orthorhombic Cs5OBrCl2 in Immm, no. 71 by r2SCAN+rVV10 shifted to the HSE06 gap => long-wavelength refractive index 1.64, optical dielectric constant 2.69, index of refraction n for 589 nm light 1.67, long-wavelength birefringence 0.025, optical birefringence at 589 nm 0.030, photon energy hν at the 1 per micron onset of direct absorption 3.81 eV
vaterite CaCO3 in C2/c by r2SCAN shifted to the HSE06 gap => long-wavelength refractive index 1.61, optical dielectric constant 2.60, index of refraction n for 589 nm light 1.63, long-wavelength birefringence 0.099, optical birefringence at 589 nm 0.103, Abbe value 64; vs lab value: CaCO3 (calcite): refractive index = 1.658 (at 589 nm, one index of a birefringent crystal); CaCO3 (calcite, R-3c): electronic permittivity = 2.683 (in the basal plane, extrapolated from visible refractive index, refractive index dispersion), size of the birefringence = 0.17 (single crystal, visible light)
orthorhombic K6Po2Se in Immm, no. 71 by r2SCAN shifted to the HSE06 gap + spin-orbit coupling => long-wavelength refractive index 1.97, optical dielectric constant 3.86, index of refraction n for 589 nm light 2.24, long-wavelength birefringence 0.004, optical birefringence at 589 nm 0.059, photon energy hν at the 1 per micron onset of direct absorption 2.00 eV
monoclinic potassium germanium bromide in P21/m, no. 11 by r2SCAN+rVV10 shifted to the HSE06 gap => long-wavelength refractive index 1.96, optical dielectric constant 3.85, index of refraction n for 589 nm light 2.04, long-wavelength birefringence 0.123, optical birefringence at 589 nm 0.156, Abbe value 17
orthorhombic copper germanate in Pbam, no. 55 by r2SCAN shifted to the HSE06 gap => long-wavelength refractive index 1.83, optical dielectric constant 3.35, index of refraction n for 589 nm light 1.87, long-wavelength birefringence 0.153, optical birefringence at 589 nm 0.176, Abbe value 32; vs lab value: CuGeO3 (Pmma): electronic permittivity = 3.5 (along x)
orthorhombic K2LiLuSb2 in Ibam, no. 72 by r2SCAN+rVV10 shifted to the HSE06 gap => long-wavelength refractive index 2.54, optical dielectric constant 6.46, index of refraction n for 589 nm light 3.01, long-wavelength birefringence 0.157, optical birefringence at 589 nm 0.373, photon energy hν at the 1 per micron onset of direct absorption 2.25 eV
monoclinic CsGaSe3 in P21/c, no. 14 by r2SCAN+rVV10 shifted to the HSE06 gap => long-wavelength refractive index 2.22, optical dielectric constant 4.95, index of refraction n for 589 nm light 2.35, long-wavelength birefringence 0.214, optical birefringence at 589 nm 0.254, Abbe value 12
monoclinic K2Na2ThO4 in C2/m, no. 12 by r2SCAN shifted to the HSE06 gap => long-wavelength refractive index 1.70, optical dielectric constant 2.90, index of refraction n for 589 nm light 1.74, long-wavelength birefringence 0.075, optical birefringence at 589 nm 0.093, Abbe value 25
monoclinic Bi6CoO8(SO4)2 in C2, no. 5 by r2SCAN+U shifted to the HSE06 gap => long-wavelength refractive index 2.07, optical dielectric constant 4.30, index of refraction n for 589 nm light 2.13, long-wavelength birefringence 0.099, optical birefringence at 589 nm 0.110, Abbe value 27
monoclinic MgV3O(PO4)3 in P21/m, no. 11 by r2SCAN+U shifted to the HSE06 gap => long-wavelength refractive index 1.77, optical dielectric constant 3.14, index of refraction n for 589 nm light 1.81, long-wavelength birefringence 0.056, optical birefringence at 589 nm 0.070, photon energy hν at the 1 per micron onset of direct absorption 3.38 eV
triclinic CuPuH2Cl8 in P-1, no. 2 by r2SCAN+rVV10 shifted to the HSE06 gap => long-wavelength refractive index 1.84, optical dielectric constant 3.40, index of refraction n for 589 nm light 1.91, long-wavelength birefringence 0.156, optical birefringence at 589 nm 0.175, Abbe value 13
K2AlF5 in P4/mmm by r2SCAN shifted to the HSE06 gap => long-wavelength refractive index 1.35, optical dielectric constant 1.82, index of refraction n for 589 nm light 1.35, long-wavelength birefringence 0.007, optical birefringence at 589 nm 0.008, Abbe value 130
monoclinic strontium carbonate in C2/m, no. 12 by r2SCAN shifted to the HSE06 gap => long-wavelength refractive index 1.62, optical dielectric constant 2.62, index of refraction n for 589 nm light 1.63, long-wavelength birefringence 0.173, optical birefringence at 589 nm 0.181, Abbe value 67; vs lab value: SrCO3 (Pnma): refractive index = 1.61 (at 589 nm); SrCO3 (strontianite, Pnma): size of the birefringence = 0.148 (at 589 nm, gamma minus alpha)
tetragonal strontium hexafluoroarsenate in I-42d, no. 122 by r2SCAN shifted to the HSE06 gap => long-wavelength refractive index 1.34, optical dielectric constant 1.80, index of refraction n for 589 nm light 1.35, long-wavelength birefringence 0.008, optical birefringence at 589 nm 0.008, Abbe value 100
triclinic Sr3Fe3N5 in P-1, no. 2 by r2SCAN shifted to the HSE06 gap => long-wavelength refractive index 2.78, optical dielectric constant 7.75, index of refraction n for 589 nm light 3.38, long-wavelength birefringence 0.215, optical birefringence at 589 nm 0.452, photon energy hν at the 1 per micron onset of direct absorption 2.12 eV
RuTeSe in Fdd2 by r2SCAN shifted to the HSE06 gap => long-wavelength refractive index 4.03, optical dielectric constant 16.2, index of refraction n for 589 nm light 4.94, long-wavelength birefringence 0.422, optical birefringence at 589 nm 0.808, photon energy hν at the 1 per micron onset of direct absorption 1.48 eV
monoclinic barium azide in P21/m, no. 11 by r2SCAN shifted to the HSE06 gap => long-wavelength refractive index 1.88, optical dielectric constant 3.52, index of refraction n for 589 nm light 1.93, long-wavelength birefringence 0.523, optical birefringence at 589 nm 0.578, Abbe value 25
cubic SrCu3Hf4O12 in Im-3, no. 204 by r2SCAN shifted to the HSE06 gap => long-wavelength refractive index 2.04, optical dielectric constant 4.17, index of refraction n for 589 nm light 2.09, Abbe value 32, photon energy hν at the 1 per micron onset of direct absorption 4.01 eV, theoretical excess of the optical onset over the energy gap 0.22 eV
rhombohedral RbH3 in R3m, no. 160 by r2SCAN shifted to the HSE06 gap => long-wavelength refractive index 1.55, optical dielectric constant 2.41, index of refraction n for 589 nm light 1.60, long-wavelength birefringence 0.128, optical birefringence at 589 nm 0.147, Abbe value 16
tetragonal SrFeSi4O10 in P4/ncc, no. 130 by r2SCAN+U shifted to the HSE06 gap => long-wavelength refractive index 1.61, optical dielectric constant 2.60, index of refraction n for 589 nm light 1.63, long-wavelength birefringence 0.013, optical birefringence at 589 nm 0.015, Abbe value 56
rhombohedral HfHTeCl in R3m, no. 160 by r2SCAN+rVV10 shifted to the HSE06 gap => long-wavelength refractive index 2.87, optical dielectric constant 8.24, index of refraction n for 589 nm light 3.28, long-wavelength birefringence 0.388, optical birefringence at 589 nm 0.703, photon energy hν at the 1 per micron onset of direct absorption 2.55 eV
triclinic C16H18NO3P in P-1, no. 2 by r2SCAN+rVV10 shifted to the HSE06 gap => long-wavelength refractive index 1.73, optical dielectric constant 2.98, index of refraction n for 589 nm light 1.76, long-wavelength birefringence 0.280, optical birefringence at 589 nm 0.313, Abbe value 28
K2NbBr6 in P21/c by r2SCAN+rVV10 shifted to the HSE06 gap => long-wavelength refractive index 2.06, optical dielectric constant 4.25, index of refraction n for 589 nm light 1.92, long-wavelength birefringence 0.068, optical birefringence at 589 nm 0.080, photon energy hν at the 1 per micron onset of direct absorption 1.45 eV
orthorhombic Fr3KF4 in Cmmm, no. 65 by r2SCAN shifted to the HSE06 gap => long-wavelength refractive index 1.56, optical dielectric constant 2.43, index of refraction n for 589 nm light 1.57, long-wavelength birefringence 0.003, optical birefringence at 589 nm 0.003, Abbe value 70